intermetallic CaCuSn (Pnma), neutral native calcium interstitial, 24-atom supercell by r²SCAN -> maximum displacement of a host atom from its unrelaxed position 1.352 angstrom